Compound  Case  Theory  Remark  ²⁹Si principal hyperfine coupling constant (smallest in magnitude) [MHz]  Intermediate-magnitude principal value of the ²⁹Si hyperfine tensor [MHz]  Largest-magnitude principal component of A(²⁹Si) [MHz]
beta-carborundum  W incorporated on the Si sublattice, 3C polytype, charge +1, spin 1/2, about D2d symmetry, nucleus: Si with 4 C at 1.88 to 1.89 Å, 4.36 Å from the atom with the most spin, mean of 4 alike  DFT-HSE06  the isotropic part lacks core polarization  -1.15  -1.18  -1.76